DFT results

1. CdZnAsI in P3m1: PBE+D3(BJ) computed band gap 0.21 eV
2. ScCu2GaO4 in C2/m, on the lattice of ScCu2InO4: PBEsol+U computed smallest direct gap 1.303 eV
3. neodymium cobalt oxide (Nd2CoO4) in Fmmm: rigid-ion Morse (force field) (remark: not the ground state) volume 13.6 Å³/atom
4. Zn2In2O5 in P63/mmc: PBE (remark: doubtful) static permittivity 15.7